Computed values

Si4Ge3C (space group #215) | r²SCAN+rVV10 | D(EF): 0.028 states/eV per atom
Pb2ZrTaO6 (space group #225) | PBEsol | D(EF): 0.429 states/eV per atom
TiMoAl6 (space group P4/mmm), +1% uniaxial strain along [001] | LDA | D(EF): 0.380 states/eV per atom | uniaxial stress (tension positive): 2.524 GPa
rutile WO2 (space group #136) | r2SCAN | D(EF): 0.234 states/eV per atom
PtSe2 (space group #194) | r²SCAN+rVV10 | D(EF): 0.491 states/eV per atom
NbSiC2 (space group #186) | PBE | D(EF): 0.448 states/eV per atom | VRH shear modulus G: 93.72 GPa | isotropic Young's modulus in the Voigt–Reuss–Hill (VRH) scheme: 241.4 GPa | C11: 359.0 GPa | C12: 108.6 GPa | C13: 112.2 GPa
TaAlB4 (space group #47) | PBEsol | D(EF): 0.210 states/eV per atom | VRH shear modulus G: 153.7 GPa | isotropic Young's modulus in the Voigt–Reuss–Hill (VRH) scheme: 382.4 GPa
HfSiCSn (space group #156) | r2SCAN | D(EF): 0.557 states/eV per atom
Zr2P2S (space group #194) | PBEsol | D(EF): 0.060 states/eV per atom
Ge3C (space group #160), at 4 GPa | GFN1-xTB (tight binding) | D(EF): 0.114 states/eV per atom
Ni6PSn2 (space group #189) | PBEsol | D(EF): 0.264 states/eV per atom
hexagonal WN (space group #187) | LDA | D(EF): 0.521 states/eV per atom | average Fermi velocity: 6.976 10⁵ m/s